Computed values

InGaZnO$_{4}$ quenched into the amorphous state at 270 K ps⁻¹, O atom (neighbours Ga at 1.87 Å (which has 4 O), In at 2.14 Å (6 O), In at 2.25 Å (6 O), In at 2.33 Å (6 O)), defect-free, melt-quenched sample 3, broadened by 1 eV, energy scale aligned to the experimental peak of ZnO / r2SCAN with half a core hole (remark: not checked against measurements; a learned potential made the glass) / O K-edge absorption intensity at the top of peak 1 of 3 (as a cross section): 1.10 Mb / σ$_{abs}$ at O K-edge peak 2 of 3: 1.50 Mb / oxygen K-edge X-ray absorption cross section at peak 3 of 3: 0.38 Mb
In-Ga-O in the amorphous phase (In:Ga at. ratio 1:1), O atom (neighbours Ga at 1.82 Å (which has 4 O), In at 2.08 Å (5 O), In at 2.15 Å (6 O)), defect-free, melt-quenched sample 1, broadened by 1 eV, energy scale aligned to the experimental peak of ZnO / r2SCAN with half a core hole (remark: not checked against measurements; a learned potential made the glass) / O K-edge absorption intensity at the top of peak 1 of 5 (as a cross section): 0.91 Mb / σ$_{abs}$ at O K-edge peak 2 of 5: 0.96 Mb / oxygen K-edge X-ray absorption cross section at peak 3 of 5: 0.90 Mb / O K-edge XAS peak cross-section (peak 4 of 5): 0.69 Mb / O K-edge XAS peak cross-section (peak 5 of 5): 0.49 Mb
amorphous multicomponent oxide with In, Ga and Zn cations in a mole ratio of 5:1:6, O atom (neighbours Zn at 2.05 Å (which has 4 O), In at 2.08 Å (5 O), In at 2.17 Å (6 O), In at 2.18 Å (6 O)), defect-free, melt-quenched sample 1, broadened by 1 eV, energy scale aligned to the experimental peak of ZnO / r2SCAN with a full core hole (remark: not checked against measurements; a learned potential made the glass) / O K-edge absorption intensity at the top of peak 1 of 2 (as a cross section): 0.89 Mb / σ$_{abs}$ at O K-edge peak 2 of 2: 1.00 Mb
amorphous multicomponent oxide with In, Ga and Zn cations in a mole ratio of 1:3:2, O atom (neighbours Ga at 1.90 Å (which has 4 O), Ga at 2.04 Å (5 O), Zn at 2.05 Å (4 O); 2.38 Å from the defect) at an O vacancy (charge +2; the missing O was bonded to 2 In, 1 Ga and 1 Zn; nearest metals In at 2.1 Å, Ga at 2.2 Å, Zn at 2.5 Å, Zn at 3.6 Å and In at 3.6 Å), 1 eV broadening, energies calibrated against the measured ZnO peak / r2SCAN with a full core hole (remark: not checked against measurements; a learned potential made the glass) / O K-edge absorption intensity at the top of peak 1 of 2 (as a cross section): 1.00 Mb / σ$_{abs}$ at O K-edge peak 2 of 2: 0.97 Mb
amorphous In$_{2}$O$_{3}$ (a-In$_{2}$O$_{3}$), O atom (of a hydroxyl; neighbours In at 2.17 Å (which has 6 O), In at 2.35 Å (6 O); H at 0.995 Å; 0.99 Å from the defect) at interstitial H (charge +1; as a hydroxyl; nearest metals In at 2.4 Å, In at 2.4 Å, In at 2.8 Å, In at 2.9 Å and In at 3.3 Å), 1 eV broadening, energies calibrated against the measured ZnO peak / r2SCAN with a full core hole (remark: not checked against measurements; a learned potential made the glass) / O K-edge absorption intensity at the top of peak 1 of 4 (as a cross section): 0.81 Mb / σ$_{abs}$ at O K-edge peak 2 of 4: 1.05 Mb / oxygen K-edge X-ray absorption cross section at peak 3 of 4: 1.11 Mb / O K-edge XAS peak cross-section (peak 4 of 4): 0.40 Mb
amorphous multicomponent oxide with In, Ga and Zn cations in a mole ratio of 2:1:1, mean spectrum of 8 random O atoms, defect-free, melt-quenched sample 1, broadened by 1 eV, energy scale aligned to the experimental peak of ZnO / LAK with a full core hole on r2SCAN geometries (remark: not checked against measurements; a learned potential made the glass) / O K-edge absorption intensity at the top of peak 1 of 2 (as a cross section): 0.88 Mb / σ$_{abs}$ at O K-edge peak 2 of 2: 0.73 Mb
In-Zn-O in the amorphous phase (In:Zn at. ratio 1:1), O atom (neighbours Zn at 1.85 Å (which has 4 O), In at 2.13 Å (6 O), In at 2.19 Å (6 O); 3.82 Å from the defect) at an O vacancy (charge 0; the missing O was bonded to 4 In; nearest metals In at 1.7 Å, In at 2.2 Å, In at 2.3 Å, In at 2.6 Å and Zn at 3.1 Å), 1 eV broadening, energies calibrated against the measured ZnO peak / r2SCAN with half a core hole (remark: not checked against measurements; a learned potential made the glass; includes a lasting rearrangement of the glass) / O K-edge absorption intensity at the top of peak 1 of 4 (as a cross section): 1.02 Mb / σ$_{abs}$ at O K-edge peak 2 of 4: 0.76 Mb / oxygen K-edge X-ray absorption cross section at peak 3 of 4: 0.53 Mb / O K-edge XAS peak cross-section (peak 4 of 4): 0.55 Mb
amorphous In-Ga-Zn oxide (In:Ga:Zn = 4:1:1), O atom (neighbours Zn at 1.97 Å (which has 4 O), Zn at 2.08 Å (5 O), In at 2.12 Å (5 O), In at 2.21 Å (6 O)), defect-free, quenched sample 4, 1 eV broadening, energy scale calibrated to ZnO's measured peak / r2SCAN with a full core hole (remark: not checked against measurements; a learned potential made the glass) / O K-edge absorption intensity at the top of peak 1 of 2 (as a cross section): 1.02 Mb / σ$_{abs}$ at O K-edge peak 2 of 2: 1.04 Mb
amorphous multicomponent oxide with In, Ga and Zn cations in a mole ratio of 1:3:6, O atom (neighbours Zn at 1.95 Å (which has 4 O), Zn at 1.97 Å (4 O), In at 2.03 Å (6 O)), defect-free, melt-quenched sample 4, broadened by 1 eV, energy scale aligned to the experimental peak of ZnO / r2SCAN with half a core hole (remark: not checked against measurements; a learned potential made the glass) / O K-edge absorption intensity at the top of peak 1 of 4 (as a cross section): 1.05 Mb / σ$_{abs}$ at O K-edge peak 2 of 4: 0.77 Mb / oxygen K-edge X-ray absorption cross section at peak 3 of 4: 0.71 Mb / O K-edge XAS peak cross-section (peak 4 of 4): 0.58 Mb
amorphous multicomponent oxide with In, Ga and Zn cations in a mole ratio of 5:1:3, O atom (neighbours Zn at 1.98 Å (which has 4 O), Zn at 1.98 Å (4 O), Zn at 2.00 Å (4 O), In at 2.16 Å (6 O)), defect-free, melt-quenched sample 1, broadened by 1 eV, energy scale aligned to the experimental peak of ZnO / r2SCAN with half a core hole (remark: not checked against measurements; a learned potential made the glass) / O K-edge absorption intensity at the top of peak 1 of 2 (as a cross section): 0.75 Mb / σ$_{abs}$ at O K-edge peak 2 of 2: 1.18 Mb
amorphous multicomponent oxide with In, Ga and Zn cations in a mole ratio of 1:2:1, O atom (neighbours Ga at 1.85 Å (which has 5 O), Ga at 1.86 Å (4 O), Zn at 1.90 Å (4 O)), defect-free, melt-quenched sample 4, broadened by 1 eV, energy scale aligned to the experimental peak of ZnO / r2SCAN with a full core hole (remark: not checked against measurements; a learned potential made the glass) / O K-edge absorption intensity at the top of peak 1 of 2 (as a cross section): 1.14 Mb / σ$_{abs}$ at O K-edge peak 2 of 2: 0.71 Mb
amorphous multicomponent oxide with In, Ga and Zn cations in a mole ratio of 10:1:1, O atom (neighbours Zn at 1.92 Å (which has 4 O), In at 2.07 Å (6 O), In at 2.11 Å (6 O)), defect-free, melt-quenched sample 3, broadened by 1 eV, energy scale aligned to the experimental peak of ZnO / r2SCAN with half a core hole (remark: not checked against measurements; a learned potential made the glass) / O K-edge absorption intensity at the top of peak 1 of 5 (as a cross section): 0.90 Mb / σ$_{abs}$ at O K-edge peak 2 of 5: 0.62 Mb / oxygen K-edge X-ray absorption cross section at peak 3 of 5: 0.97 Mb / O K-edge XAS peak cross-section (peak 4 of 5): 0.78 Mb / O K-edge XAS peak cross-section (peak 5 of 5): 0.58 Mb
amorphous multicomponent oxide with In, Ga and Zn cations in a mole ratio of 3:1:2, O atom (neighbours In at 2.16 Å (which has 5 O), In at 2.16 Å (5 O), Ga at 2.17 Å (5 O), In at 2.24 Å (6 O)), defect-free, melt-quenched sample 4, broadened by 1 eV, energy scale aligned to the experimental peak of ZnO / r2SCAN with half a core hole (remark: not checked against measurements; a learned potential made the glass) / O K-edge absorption intensity at the top of peak 1 of 3 (as a cross section): 0.78 Mb / σ$_{abs}$ at O K-edge peak 2 of 3: 0.62 Mb / oxygen K-edge X-ray absorption cross section at peak 3 of 3: 1.13 Mb
amorphous In-Ga-Zn oxide (In:Ga:Zn = 2:1:2), O atom (neighbours Ga at 1.93 Å (which has 5 O), Zn at 1.98 Å (5 O), Zn at 2.00 Å (4 O), In at 2.13 Å (6 O)), defect-free, quenched sample 2, 1 eV broadening, energy scale calibrated to ZnO's measured peak / LAK with a full core hole on r2SCAN geometries (remark: not checked against measurements; a learned potential made the glass) / O K-edge absorption intensity at the top of peak 1 of 3 (as a cross section): 1.11 Mb / σ$_{abs}$ at O K-edge peak 2 of 3: 0.79 Mb / oxygen K-edge X-ray absorption cross section at peak 3 of 3: 0.65 Mb
amorphous multicomponent oxide with In, Ga and Zn cations in a mole ratio of 3:1:1, O atom (neighbours In at 2.10 Å (which has 6 O), In at 2.12 Å (5 O), In at 2.14 Å (6 O)), defect-free, melt-quenched sample 3, broadened by 1 eV, energy scale aligned to the experimental peak of ZnO / r2SCAN with half a core hole (remark: not checked against measurements; a learned potential made the glass) / O K-edge absorption intensity at the top of peak 1 of 4 (as a cross section): 1.27 Mb / σ$_{abs}$ at O K-edge peak 2 of 4: 0.81 Mb / oxygen K-edge X-ray absorption cross section at peak 3 of 4: 0.79 Mb / O K-edge XAS peak cross-section (peak 4 of 4): 0.44 Mb
amorphous multicomponent oxide with In, Ga and Zn cations in a mole ratio of 4:2:3, O atom (neighbours In at 2.16 Å (which has 5 O), In at 2.27 Å (5 O), In at 2.29 Å (6 O), In at 2.38 Å (6 O); 2.02 Å from the defect) at an O vacancy (charge +2; the missing O was bonded to 3 In and 1 Ga; nearest metals In at 2.0 Å, In at 2.4 Å, In at 2.7 Å, Ga at 2.9 Å and In at 3.2 Å), 1 eV broadening, energies calibrated against the measured ZnO peak / r2SCAN with a full core hole (remark: not checked against measurements; a learned potential made the glass) / O K-edge absorption intensity at the top of peak 1 of 2 (as a cross section): 1.09 Mb / σ$_{abs}$ at O K-edge peak 2 of 2: 0.65 Mb
amorphous Ga2O3, O atom (of a hydroxyl; neighbours Ga at 1.90 Å (which has 4 O), Ga at 2.15 Å (5 O); H at 0.970 Å; 0.97 Å from the defect) at interstitial H (charge +1; as a hydroxyl; nearest metals Ga at 2.4 Å, Ga at 2.6 Å, Ga at 2.6 Å, Ga at 3.1 Å and Ga at 3.4 Å), 1 eV broadening, energy scale calibrated to ZnO's measured peak / r2SCAN with a full core hole (remark: not checked against measurements; a learned potential made the glass; includes a lasting rearrangement of the glass) / O K-edge absorption intensity at the top of peak 1 of 2 (as a cross section): 1.89 Mb / σ$_{abs}$ at O K-edge peak 2 of 2: 1.02 Mb
amorphous multicomponent oxide with In, Ga and Zn cations in a mole ratio of 1:1:2, O atom (neighbours Ga at 1.82 Å (which has 4 O), Zn at 1.94 Å (4 O), In at 2.10 Å (5 O)), defect-free, melt-quenched sample 2, broadened by 1 eV, energy scale aligned to the experimental peak of ZnO / r2SCAN with half a core hole (remark: not checked against measurements; a learned potential made the glass) / O K-edge absorption intensity at the top of peak 1 of 2 (as a cross section): 1.13 Mb / σ$_{abs}$ at O K-edge peak 2 of 2: 0.74 Mb
In-Zn-O in the amorphous phase (In:Zn at. ratio 1:3), O atom (neighbours In at 2.08 Å (which has 5 O), Zn at 2.12 Å (5 O), Zn at 2.15 Å (4 O), In at 2.21 Å (5 O); 2.87 Å from the defect) at an O vacancy (charge +2; the missing O was bonded to 2 In and 2 Zn; nearest metals In at 1.6 Å, Zn at 2.8 Å, In at 2.8 Å, Zn at 3.2 Å and Zn at 3.2 Å), 1 eV broadening, energies calibrated against the measured ZnO peak / LAK with a full core hole on r2SCAN geometries (remark: not checked against measurements; a learned potential made the glass; includes a lasting rearrangement of the glass) / O K-edge absorption intensity at the top of peak 1 of 3 (as a cross section): 0.79 Mb / σ$_{abs}$ at O K-edge peak 2 of 3: 0.85 Mb / oxygen K-edge X-ray absorption cross section at peak 3 of 3: 0.76 Mb
amorphous multicomponent oxide with In, Ga and Zn cations in a mole ratio of 1:1:4, O atom (neighbours Zn at 1.87 Å (which has 4 O), Zn at 1.89 Å (4 O), Zn at 1.89 Å (5 O); 1.98 Å from the defect) at an O vacancy (charge +2; the missing O was bonded to 1 Ga and 3 Zn; nearest metals Zn at 1.8 Å, Zn at 2.3 Å, Zn at 2.3 Å, Ga at 2.3 Å and Ga at 3.2 Å), 1 eV broadening, energies calibrated against the measured ZnO peak / r2SCAN with half a core hole (remark: not checked against measurements; a learned potential made the glass; includes a lasting rearrangement of the glass) / O K-edge absorption intensity at the top of peak 1 of 3 (as a cross section): 1.08 Mb / σ$_{abs}$ at O K-edge peak 2 of 3: 0.59 Mb / oxygen K-edge X-ray absorption cross section at peak 3 of 3: 0.40 Mb